{"compound": "TiTaZrAl₅", "space_group": "P4/mmm, #123", "method": "PET-OMat-S (machine-learned potential)", "single-crystal elastic constant C44 [GPa]": 81.98, "ν (Hill average)": 0.267, "isotropic aggregate V_P [km/s]": 5.956, "transverse acoustic velocity v_T in polycrystalline form [km/s]": 3.359, "Debye temperature Θ_D from the average sound velocity [K]": 432.6}
{"compound": "Lu₂MoO₆", "space_group": "I-42m, #121", "method": "PBEsol", "remark": "without LO-TO splitting", "highest-frequency Γ mode without LO–TO splitting [cm⁻¹]": 947}